Simulation summary

a free-standing (101) film of 8 cation layers cut from polar orthorhombic (Pca21) ZrO2, polar axis c, at +1.5% biaxial strain, bare
functional: r²SCAN+rVV10
remark: not checked against measurements; includes the effect of the field from its faces' net charge; it may have no barrier to the lower form; only metastable
excess stress per face along the cell's 5.14 Å edge (positive if tensile): -4.88 N/m
excess stress per face perpendicular to the cell's 5.14 Å edge (positive if tensile): 0.03 N/m